DFT results

Heusler VMn2Al (Fm-3m), (110) surface, 4.1 Å film by PBE (remark: doubtful) → near-Fermi-level density of states (DOS, window half-width ≈ 0.2 eV) 0.831 states/eV per atom, degree of spin polarisation around EF -41.22 %, max. atomic spin moment ms 2.465 μB
(100)-oriented WTaN2 surface (No. 44), 5.8 Å thick by PBEsol → near-Fermi-level density of states (DOS, window half-width ≈ 0.2 eV) 0.609 states/eV per atom